m-HfO2, interstitial Mo atom, total magnetic moment 1 μB for q = +3 and 2 μB for q = +2, metastable configuration at q = +3 by DD-r²SCAN (remark: such values missed their lab check) → Franck–Condon relaxation energy in charge state +3 after a vertical transition from charge state +2 0.98 eV, electron–phonon coupling strength (Huang–Rhys factor) in charge state +3, from the geometry of charge state +2 21, effective phonon energy at charge +3, +3/+2 configuration coordinate 40 meV, Franck–Condon relaxation energy in charge state +2 after a vertical transition from charge state +3 0.99 eV, electron–phonon coupling strength (Huang–Rhys factor) in charge state +2, from the geometry of charge state +3 22, effective phonon energy at charge +2, +3/+2 configuration coordinate 38 meV